Calculations on Cu$_3$AgBr$_4$Cl$_4$ (C2/m, no. 12) with rVV10 yield a volume of 24.5 Å³/atom.
With DFT (PBEsol), we obtain for Mg2CuGaSe4 (I-42m) (remark: doubtful) a one-third of the trace of the high-frequency dielectric tensor of 7.349, a κ$_l$,avg (300 K) of 6.069 W/mK, a basal-plane (⊥ c) lattice thermal conductivity at room temperature of 6.392 W/mK, a c-axis phonon thermal conductivity κ$_{ph}$ at room temperature of 5.424 W/mK, a direction-averaged lattice contribution to the thermal conductivity at room temperature with every element isotopically pure of 6.199 W/mK and a zero-frequency electronic refractive index (directional average) of 2.711.
With DFT-LDA, we obtain for Pb$_2$CdI$_6$ (P-31m, no. 162) (-2.25% biaxial (0001) strain at constant perpendicular cell length) an energy difference ΔE with respect to the unstrained lattice of 5.915 meV/atom and an avg. in-plane stress (+ = tension) of -1.169 GPa.
With DFT (PBEsol), we obtain for titanium orthosilicate (I-4, no. 82) (+2% biaxial (001) strain at constant perpendicular cell length) a ⟨d$_{NN}$⟩ of 1.676 Å, a minimum first-shell distance around O of 1.647 Å and a longest O bond length in the first coordination shell of 1.823 Å.
Calculations on PbLa$_2$TiO$_6$ (R-3, no. 148) with PBEsol+U yield a hole eff. mass (directional harmonic avg.) of 0.882 m_0.
Calculations on Al4Se3S3 (Cm) (-0.5% uniaxial strain along [001]) with rVV10 (remark: without LO-TO splitting) yield a highest optical phonon frequency at Γ of 481 1/cm.
With r2SCAN meta-GGA, we obtain for Na2HgSe2 (I4/mmm) (-1.6% biaxial strain in the (001) plane) an ε$_{zz}$ (z normal to the (001) plane) of 0.299 %.
Calculations on LaCuGe$_2$ (R-3m, no. 166) with DFT (PBEsol) yield a volume of 19.7 Å³/atom.
With r2SCAN meta-GGA, we obtain for Pb2O3 (P21/c) (+2% uniaxial strain along [100]) a cell parameter a of 7.753 Å, a lattice parameter b of 5.643 Å, a lattice parameter c of 7.845 Å, a density of 9.733 g cm⁻³, a ⟨d$_{NN}$⟩ of 2.186 Å and a minimum first-shell distance around Pb of 2.124 Å. As measured, unstrained Pb2O3 (monoclinic, P21/c) has a density of 10.05 g/cm³.
Calculations on Zr$_2$SnSe$_3$Te$_3$ (P3m1, no. 156) with rVV10 yield a formation energy from the elements of -0.79 eV per atom.
Calculations on platinum ((111) in-plane biaxial strain of +2.25%) with HSE06 hybrid DFT yield a calculated E$_g$ of 0.00 eV. In experiments on unstrained Pt (Fm-3m), the band gap is 0 eV (a metal, no gap).
Calculations on RbAg3Te2 (P-3m1) (+1.6% biaxial strain in the (0001) plane, other dimensions held) with HSE06 hybrid DFT yield a calculated smallest direct gap of 2.825 eV.
Calculations on CsKNa3H5 (Cm) with DFT-LDA yield an electron effective mass of 0.60 m_0.
With DFT-LDA, we obtain for InAl3AsSb3 (P3m1) (on the lattice of InGa3AsSb3) a calculated E$_g$ of 0.00 eV.
Calculations on Ca$_3$Mg (Pm-3m, no. 221) with vdW-DF3-opt1 yield a formation energy from the elements of -0.02 eV per atom.
Calculations on Ag$_2$AlBS$_4$ (I-4, no. 82) with optB88-vdW yield a formation energy from the elements of -0.70 eV per atom.
With r2SCAN meta-GGA, we obtain for Ta$_4$Mo (I4/m, no. 87) a ρ(300 K) of 20.0 μΩ cm.
With r2SCAN meta-GGA, we obtain for TaSi (Cmcm, no. 63) a volume of 15.1 Å³/atom.
Calculations on Ca$_2$AgAs (Fm-3m, no. 225) with MACE-MPA-0 (machine-learned potential) yield a G$_{VRH}$ of 16.52 GPa, a Young's modulus (Voigt–Reuss–Hill average) of 43.43 GPa, a C$_{11}$ of 75.04 GPa, a C$_{12}$ of 20.96 GPa, a C$_{44}$ of 11.75 GPa and a Poisson's ratio (Voigt–Reuss–Hill average) of 0.314.
Calculations on Zr$_2$PdAu (P4/mmm, no. 123) with DFT (PBEsol) yield a N(E) within ~0.2 eV of E$_F$ of 0.960 states/eV per atom, an average v$_F$ of 5.284 10⁵ m/s, a G$_{VRH}$ of 31.95 GPa, a Young's modulus (Voigt–Reuss–Hill average) of 89.18 GPa, a C$_{11}$ of 171.2 GPa and a C$_{12}$ of 101.5 GPa.
With r2SCAN0+SOC, we obtain for HfTiSi$_2$O$_8$ (I-4m2, no. 119) (fixed HfSnSi$_2$O$_8$ cell) a calculated smallest direct gap of 5.286 eV.
With r2SCAN meta-GGA, we obtain for La$_2$InSn (P4/mmm, no. 123) (remark: without LO-TO splitting) a highest optical phonon frequency at Γ of 127 1/cm.
With r2SCAN meta-GGA, we obtain for GaBP$_2$ (R3m, no. 160) (+3% biaxial (0001) strain at constant perpendicular cell length) a calculated smallest direct gap of 1.256 eV.
Calculations on barium fluoride (P6$_3$/mmc, no. 194) with DFT (PBEsol) yield a relative energy (fluorite-type polymorph taken as zero) of 117.0 meV/atom.